crystal  system  theory  remark  smallest bonded In–Cl distance [Å]  largest bond length d(In–Cl) [Å]  bond length between adsorbate In and surface Ir [Å]  height relative to the topmost heavy atom of the surface before adsorption [Å]
uncovered (111) face of iridium  In atom (bonded to 3 Cl, and to Ir of the surface) of intact adsorbed InCl3, coverage = 0.98/nm2  r2SCAN+rVV10  at best metastable, as a reacted form is lower  2.31  2.62  2.57  2.6